Simulation summary

The 193Ir Mössbauer spectrum of InIrCl6 [C2] was studied in r2SCAN+rVV10, where its isomer shift against Ir metal (Ir) equals -1.87 mm/s.
Within r2SCAN meta-GGA, the 193Ir Mössbauer parameters of IrO6Sr2Y [P21/c] is found to have an isomer shift against Ir metal (Ir) of -0.06 mm/s.
Within r2SCAN meta-GGA, the 193Ir Mössbauer spectrum of SrLa2IrO6 [P21/c] is found to have an isomer shift against Ir metal (Ir) of -1.16 mm/s.
Within r2SCAN meta-GGA, the 193Ir Mössbauer parameters of CaHfIr2 [P4/mmm] is found to have an isomer shift against Ir metal (Ir) of 1.14 mm/s.
Within r2SCAN meta-GGA, the 193Ir Mössbauer parameters of Ge2HfIr2Li2Zr [P-4m2] is found to have an isomer shift against Ir metal (Ir) of 0.55 mm/s.
Within r2SCAN meta-GGA, the 193Ir Mössbauer parameters of Cu3Hf4Ir [Pmmm] is found to have an isomer shift against Ir metal (Ir) of 2.12 mm/s.
The 193Ir Mössbauer parameters of CaGa2Ir2 [I4/mmm] was studied in r2SCAN meta-GGA, where its isomer shift against Ir metal (Ir) equals -0.34 mm/s.
The 193Ir Mössbauer spectrum of V3IrPt2 [Imma] was studied in r2SCAN meta-GGA, where its isomer shift against Ir metal (Ir) equals 1.23 mm/s.
The 193Ir Mössbauer parameters of GaIrMg [P-6m2] was studied in r2SCAN meta-GGA, where its isomer shift against Ir metal (Ir) equals 0.04 mm/s.
The 193Ir Mössbauer parameters of Ir2Ti3V [P-3m1] was studied in r2SCAN meta-GGA, where its isomer shift against Ir metal (Ir) equals 1.72 mm/s.
The 193Ir Mössbauer parameters of Ge2In3IrSc3 [P-62m] was studied in r2SCAN meta-GGA, where its isomer shift against Ir metal (Ir) equals 0.21 mm/s.
The 193Ir Mössbauer spectrum of Ba2NiIrGa6 [R-3m] was studied in r2SCAN meta-GGA, where its isomer shift against Ir metal (Ir) equals -0.03 mm/s.
The 193Ir Mössbauer parameters of IrSbYb [Pnma] was studied in r2SCAN meta-GGA, where its isomer shift against Ir metal (Ir) equals 0.02 mm/s.
Within r2SCAN meta-GGA, the 193Ir Mössbauer parameters of InIrO6Pd [P-31c] is found to have an isomer shift against Ir metal (Ir) of 0.01 mm/s.
The 193Ir Mössbauer parameters of Ba4InIr [C2/c] was studied in r2SCAN meta-GGA, where its isomer shift against Ir metal (Ir) equals 2.03 mm/s.
The 193Ir Mössbauer spectrum of Mo2IrPt [Pmmm] was studied in r2SCAN meta-GGA, where its isomer shift against Ir metal (Ir) equals 0.95 mm/s.
Within r2SCAN meta-GGA, the 193Ir Mössbauer parameters of CrIr2Ti3 [P4/mmm] is found to have an isomer shift against Ir metal (Ir) of 1.32 mm/s.
The 193Ir Mössbauer parameters of Ir2MoZn2 [Cmmm] was studied in r2SCAN meta-GGA, where its isomer shift against Ir metal (Ir) equals 0.47 mm/s.
Within r2SCAN meta-GGA, the 193Ir Mössbauer spectrum of Ti4IrAl [C2/m] is found to have an isomer shift against Ir metal (Ir) of 1.64 mm/s.
The 193Ir Mössbauer parameters of Ir2La3Zn3 [Cmcm] was studied in r2SCAN meta-GGA, where its isomer shift against Ir metal (Ir) equals 1.58 mm/s.
The 193Ir Mössbauer spectrum of CoIrPt6 [I4/mmm] was studied in r2SCAN meta-GGA, where its isomer shift against Ir metal (Ir) equals -0.20 mm/s.
Within r2SCAN meta-GGA, the 193Ir Mössbauer parameters of IrRh3Ti4 [P4/mmm] is found to have an isomer shift against Ir metal (Ir) of 1.36 mm/s.
The 193Ir Mössbauer spectrum of LiMgIrH6 [P-43m] was studied in r2SCAN meta-GGA, where its isomer shift against Ir metal (Ir) equals 0.69 mm/s.
The 193Ir Mössbauer parameters of In4IrLa [Pmma] was studied in r2SCAN meta-GGA, where its isomer shift against Ir metal (Ir) equals -0.37 mm/s.